Computed values

Compound & Space group & System & Method & Remark & Result \\
\hline
Sr4In2N & I41/amd & - & HSEsol & - & density of states within about 0.4 eV of the Fermi energy 0.350 states/eV per atom \\
La₂Ru₂CGe₂ & C2/m, monoclinic & Y on the La site, 1-in-8 replacement & r2SCAN+SOC & doubtful: it includes the strain energy of another functional's geometry & substitution energy 0.10 eV \\
CoNiInSb & P21 & - & MACE-MPA-0 (machine-learned potential) & - & V/N 16.2 A^3/atom \\
cubic Yb₄As₃ & - & neutral interstitial N atom, 28-atom supercell & DFT-HSE06 & - & density of states within about 0.4 eV of the Fermi energy 0.335 states/eV per atom \\
Rh₂B(010) slab & Pnma, orthorhombic & thickness t = 5.7 Å & HISS+SOC & - & work function 4.94 eV \\
Mg₂Hg₄S₂Te₃Se & Cm, monoclinic & - & MACE-MPA-0 (machine-learned potential) & - & V/N 31.4 A^3/atom \\
Ni2In3 & P-3m1 & Sb substituting for Ni, 1 in 12 & MACE-MPA-0 (machine-learned potential) & - & substitution energy 2.22 eV \\
rock-salt zirconium nitride & Fm3̄m, cubic & Sb on the Zr site, 1-in-16 replacement & AM05 & - & density of states within about 0.4 eV of the Fermi energy 0.305 states/eV per atom \\
Ba₂IrCuS₅O & Cm, monoclinic & - & PBEsol+DMFT & - & largest persistent d-electron local moment in the paramagnet 0.002 μ_B; maximum equal-time d-shell moment 0.292 μ_B; quasiparticle mass enhancement 1/Z 1.000 \\
post-perovskite magnesium metagermanate & Cmcm, orthorhombic & Au on the Ge site, 1-in-6 replacement & vdW-DF-cx & doubtful: it includes the strain energy of another functional's geometry & substitution energy 6.37 eV \\
Sr₂HgGe(110) slab & Fm3̄m, cubic & thickness t = 8.2 Å & PET-OMAD-S (machine-learned potential) & - & specific surface energy 0.53 J/m2 \\
CaIrO₄(010) slab & P2₁/c, monoclinic & thickness t = 7.7 Å & DFT-r2SCAN & - & mean nearest-neighbour distance 1.948 angstrom; vertical distance between the film's topmost and bottommost nuclei 7.313 angstrom; shortest interatomic contact 1.787 angstrom \\
PdAu₂Al₆(001) slab & Immm, orthorhombic & thickness t = 19.0 Å & optB86b-vdW & - & density of states within about 0.2 eV of the Fermi energy 0.415 states/eV per atom \\
PtNi₂(100) slab & C2/m, monoclinic & thickness t = 15.4 Å & N12 & doubtful: it includes the strain energy of another functional's geometry & specific surface energy 2.34 J/m2 \\
Ga3NPSb & Cm & - & DFT-PBEsol & - & V/N 18.9 A^3/atom \\
HfZrTaSe6 & P3m1 & P substituting for Se (site 2 of 6), 1 in 24 & HSE06+D3(BJ) & doubtful: it includes the strain energy of another functional's geometry & substitution energy 2.04 eV \\
ZrP₂O₆F₂ & P3̄m1, trigonal & two-dimensional structure, thickness of 2 layers & SevenNet-0+D3(BJ) (machine-learned potential) & - & energy of cleavage 0.33 J/m2 \\
YScN₂(001) slab & I4₁/amd, tetragonal & thickness t = 9.3 Å & DFT-HSE06 & - & specific surface energy 1.12 J/m2 \\
Zn₅Se₃Te₂ & R3m, rhombohedral & - & DFT-HSE06 & - & calculated maximum gap around the Fermi energy 1.453 eV; calculated energy gap between occupied and unoccupied states 1.453 eV \\
BeGePAs & I2₁2₁2₁, orthorhombic & C on the P site, 1-in-16 replacement & DFT-HSE06 & - & calculated maximum gap around the Fermi energy 1.354 eV; calculated energy gap between occupied and unoccupied states 0.000 eV \\
Ge₂Si & Cm, monoclinic & Ga on the Si site (site 2 of 4), dopant: Ga, 12.5% & DFT-PBEsol & - & calculated energy gap between occupied and unoccupied states 0.000 eV \\
Cs₅Nb₂S₄Cl₉ & Immm, orthorhombic & vanadium on the Nb site, 1-in-4 replacement & DFT-HSE06 & - & substitution energy 1.34 eV \\
PdPt₃In₄ & Im3̄m, cubic & - & DFT-r2SCAN & - & bulk modulus B 154 GPa \\
trinickel silicide(100) slab & I4/mmm, tetragonal & thickness t = 7.0 Å & DFT-PBEsol & - & specific surface energy 2.46 J/m2 \\
VMo(111) slab & Fd3̄m, cubic & thickness t = 10.5 Å & mBEEF & doubtful: it includes the strain energy of another functional's geometry & specific surface energy 3.19 J/m2 \\
KFe2Se3 & Cmcm & (110) surface, 6.9 Å film & DFT-PBEsol & - & specific surface energy 0.18 J/m2 \\
Y₂FeZnC & P4/mmm, tetragonal & neutral Y-on-Zn antisite defect, pure-element reservoirs, 30-atom supercell & DFT-PBEsol & - & formation energy 2.23 eV \\
CsCl-type RhIn & - & Cd on the Rh site, 1-in-16 replacement & MACE-MPA-0 (machine-learned potential) & - & substitution energy 1.85 eV \\
AuGeP₂(110) slab & I4̄2d, tetragonal & thickness t = 5.9 Å & DFT-HSE06 & - & density of states within about 0.2 eV of the Fermi energy 0.506 states/eV per atom \\
Y₂MnSe₄ & Fd3̄m, cubic & - & DFT-PBEsol & - & V/N 26.6 A^3/atom \\
Fe3Pt2Ni & P4/mmm & - & DFT-HSE06 & doubtful: it includes the strain energy of another functional's geometry & E_form -0.36 eV/atom \\
Mn2Fe3Pt3Ni8 & Pm & Mo substituting for Mn (next to 1 Fe, 1 Mn, 8 Ni and 2 Pt), 1 in 4 & DFT-PBEsol & - & density of states within about 0.4 eV of the Fermi energy 0.984 states/eV per atom; spin polarization P close to the Fermi level -23.86 %; total magnetization of the cell 35.52 μ_B; max. atomic spin moment ms 3.340 μ_B \\